Calculated properties

We ran r2SCAN+rVV10 on calcium oxide (100) with a cadmium telluride (110) overlayer, fit 2 and found that its ideal work of separation (W<sub>sep</sub>) is 0.316 J/m², its minimum atom–atom distance between film and substrate is 2.23 Å and its interface dipole is 1.14 eV.
We ran r2SCAN+rVV10 with HSE06 band edges on a trigonal praseodymium(III) oxide (0001)/copper gallium diselenide (101) junction (remark: 4f levels left out) and found that its ΔE<sub>v</sub> (Pr<sub>2</sub>O<sub>3</sub> relative to CuGaSe<sub>2</sub>) is -1.75 eV and its ΔE<sub>c</sub> (Pr<sub>2</sub>O<sub>3</sub> relative to CuGaSe<sub>2</sub>) is 2.08 eV.
We ran r2SCAN+rVV10 on rhombohedral alumina(11-23) with a neodymium nitride (100) overlayer and found that its ideal work of separation (W<sub>sep</sub>) is 2.19 J/m², its minimum atom–atom distance between film and substrate is 1.83 Å and its interface dipole is -0.780 eV.
When a lanthanum copper oxysulfide (102)/gallium arsenide (110) junction is calculated with r2SCAN+rVV10 with HSE06 band edges, the ΔE<sub>v</sub> (LaCuOS relative to GaAs) is -0.428 eV and the ΔE<sub>c</sub> (LaCuOS relative to GaAs) is 1.12 eV.
When SrZnO<sub>2</sub> (P3<sub>1</sub>21) is calculated with r2SCAN meta-GGA, the modulus of rigidity (G) is 33 GPa and the elastic modulus is 89 GPa.
We ran r2SCAN+rVV10 on Fm-3m Al(111) on I4/mcm W5Si3(100), fit 4 and found that its ideal work of separation (W<sub>sep</sub>) is 2.63 J/m², its minimum atom–atom distance between film and substrate is 2.56 Å and its work function difference (Al minus W<sub>5</sub>Si<sub>3</sub>) is -0.324 eV.
When titanium trialuminide (101) on cadmium telluride (110) is calculated with r2SCAN+rVV10 with HSE06 band edges (remark: this method failed a lab check: a barrier's change between two metals on one substrate), the φ<sub>Bn</sub> is 0.0370 eV and the φ<sub>Bp</sub> is 1.25 eV.
When a zinc aluminum selenide (001)/AlInN<sub>2</sub>(100) [wurtzite (11-20)] junction, fit 2 is calculated with r2SCAN+rVV10 with HSE06 band edges, the ΔE<sub>v</sub> (ZnAl<sub>2</sub>Se<sub>4</sub> relative to AlInN<sub>2</sub>) is -0.337 eV and the ΔE<sub>c</sub> (ZnAl<sub>2</sub>Se<sub>4</sub> relative to AlInN<sub>2</sub>) is 0.376 eV.
When silver(001) in contact with lead tungstate (101) (scheelite type) is calculated with r2SCAN+rVV10 (remark: this method failed a lab check: a work of adhesion's change between two substrates), the separation work is 0.510 J/m², the adhesion energy W<sub>ad</sub> (capped at twice the metal's surface energy) is 0.513 J/m² and the contact angle is 127 °.
We ran r2SCAN+rVV10 on R3m InSe(0001) on P42/nmc ZrO2(101) and found that its ideal work of separation (W<sub>sep</sub>) is 0.287 J/m², its minimum atom–atom distance between film and substrate is 3.13 Å and its interface dipole is 0.00380 eV.
When hexagonal cadmium selenide (10-10) with an Yb<sub>3</sub>Si<sub>5</sub>(10-10) overlayer is calculated with r2SCAN+rVV10, the minimum atom–atom distance between film and substrate is 2.57 Å and the interface dipole is -0.498 eV.
When Sc<sub>2</sub>CoCuSn<sub>2</sub> (Pmc2<sub>1</sub>) is calculated with r2SCAN meta-GGA, the mean atomic volume is 19 A^3/atom.